First-principles data

Task: estimate the r²SCAN result for an O atom (bonded to 1 In, 1 Ga and 3 Zn; to 1 In, 1 Ga and 2 Zn without the defect; 3.49 Å from the defect) at interstitial H (charge +1; as a hydroxyl; nearest metals Zn at 2.4 Å, Zn at 2.4 Å, Zn at 2.5 Å, Zn at 2.7 Å and In at 2.7 Å) in amorphous indium gallium zinc oxide with an atomic ratio of In:Ga:Zn = 1:1:4 (remark: such values missed their lab check; a learned potential made the glass).
Answer: ¹⁷O QCC (C_Q) 1.55 MHz and EFG asymmetry parameter η 0.70

Q: What does HSE06 on r²SCAN geometries give for an O atom (bonded to 2 In and 1 Zn; 3.12 Å from the defect) at two interstitial H from a split H2 (charge 0; as one H on metal and a hydroxyl; the metals nearest to either H are Zn at 1.7 Å, In at 2.1 Å, In at 2.6 Å, In at 2.8 Å and In at 2.9 Å) in amorphous In-Zn oxide (In:Zn = 2:1) (remark: such values missed their lab check; a learned potential made the glass)?
A: The ¹⁷O QCC (C_Q) is 5.49 MHz.

Task: estimate the HSE06 on r²SCAN geometries result for an O atom (bonded to 1 In and 2 Ga; 3.99 Å from the defect) at an O vacancy holding two H (charge +2; as one H on metal and a hydroxyl; the missing O was bonded to 2 Ga and 2 Zn; nearest metals Zn at 1.5 Å, Ga at 1.9 Å, Zn at 2.2 Å, Ga at 2.3 Å and Ga at 3.3 Å) in amorphous indium gallium zinc oxide with an atomic ratio of In:Ga:Zn = 1:3:2 (remark: such values missed their lab check; a learned potential made the glass).
Answer: ¹⁷O QCC (C_Q) 5.67 MHz

Q: What does LAK on r²SCAN geometries give for an O atom (bonded to 3 In and 1 Ga at 2.00 to 2.30 Å) in amorphous indium gallium zinc oxide with an atomic ratio of In:Ga:Zn = 1:4:1 (quenched structure 8, no defects) (remark: such values missed their lab check; a learned potential made the glass)?
A: The ¹⁷O QCC (C_Q) is 3.03 MHz.